Computed values

orthorhombic KAg11V4O16 (Pbca, orthorhombic) / PBE0 / computed bandgap: 3.09 eV
rock-salt NaF, structure relaxed at the r²SCAN level / r²SCAN with independent particles and HSE06's gap / high-frequency relative permittivity: 1.76; vs experiment: electronic permittivity 1.74 (NaCl structure, square of refractive index)